A self-supporting film (orientation (110), thickness 0.84 nm) of rhodium aluminide (Pm-3m) (4 monolayers) was studied in PBEsol on rescaled r²SCAN geometries, where its g(EF), electronic density of states per atom at the Fermi level equals 0.425 states/(eV atom).
Within r2SCAN meta-GGA, a free-standing 0.48 nm diameter [110] nanowire of Cu (Fm-3m) (4 atoms per repeat) is found to have a g(EF), electronic density of states per atom at the Fermi level of 0.265 states/(eV atom).